First-principles data

At the r2SCAN meta-GGA level, Ca2Cu2Zn3 [C2/m] shows a real permittivity ε′ at 633 nm of -11 and an ε″(633 nm) of 8.7.